Computed values

At the rev-vdW-DF2 level, the reaction SiH3CH3* → CH3* + SiH3* on Si-terminated PtSi(011) (axes b < a < c) precovered with 3.8 CH3 per nm² (surface cell area 1.58 nm²) shows a transition-state C–Si bond length for the bond being broken of 2.26 Å, a rigid-slab imaginary frequency at the first-order saddle point, given as a positive number of 287 cm-1, a net QTAIM charge on the adsorbate in the transition state of -0.10 e and a ΔZPE‡ (forward) of -0.05 eV.
According to rev-vdW-DF2, the reaction SiICH3* → CH3* + SiI* on Si-terminated ZrSi2(021) (axes c < a < b) has a transition-state C–Si bond length for the bond being broken of 2.26 Å, a rigid-slab imaginary frequency at the first-order saddle point, given as a positive number of 222 cm-1, a net QTAIM charge on the adsorbate in the transition state of -0.53 e and a ΔZPE‡ (forward) of -0.04 eV.